Computed values

Crystal, Space group, Case, Theory, Remark, Result
TaNbAsSb, "Imm2, no. 44", -, DFT (PBEsol), -, electronic density of states near the Fermi level (within about 0.4 eV) 0.316 states/eV per atom; max. Γ phonon freq. (computed cell) 269.6 cm⁻¹
MgZn3Si4O12, "C2, no. 5", -, r2SCAN meta-GGA, -, ΔE_f -2.59 eV/atom
BaSrCrTaO6, "F-43m, no. 216", -, DFT (PBEsol), not the ground state, V/N 12.4 Å³ per atom
cobalt phosphosulphide (CoPS), "Pmn2_1, no. 31", under uniaxial strain of -2% in the [100] direction, PET-OMat-S (machine-learned potential), without LO-TO splitting, highest phonon wavenumber at q = 0 (without LO–TO splitting) 451 cm⁻¹